| Formula | Case | Functional | Remark | Total ionization cross section at an incident electron energy of 100 eV [Å²] | Total ionization cross section at an incident electron energy of 200 eV [Å²] | Total ionization cross section at an incident electron energy of 500 eV [Å²] | Total ionization cross section at an incident electron energy of 1000 eV [Å²] |
|---|---|---|---|---|---|---|---|
| gaseous SiF2 | name: silicon difluoride | binary-encounter-Bethe (BEB) theory on Hartree-Fock orbitals with an ωB97M-V threshold | not checked against measurements | 4.47 | 3.90 | 2.49 | 1.57 |
| gaseous SiFClBr2 | name: dibromochlorofluorosilane | binary-encounter-Bethe (BEB) theory on Hartree-Fock orbitals with an ωB97M-V threshold | not checked against measurements | 12.7 | 9.96 | 5.79 | 3.50 |
| gaseous MoCl5(NCO) | name: pentachloro(isocyanato)molybdenum | binary-encounter-Bethe (BEB) theory on Hartree-Fock orbitals with an ωB97M-V threshold | not checked against measurements; Hartree-Fock's electronic state may differ from DFT's | 21.8 | 17.5 | 10.3 | 6.28 |
| gaseous CoF2(NH2) | name: amidodifluorocobalt | binary-encounter-Bethe (BEB) theory on Hartree-Fock orbitals with an ωB97M-V threshold | not checked against measurements; Hartree-Fock's electronic state may differ from DFT's | 6.78 | 6.20 | 4.14 | 2.66 |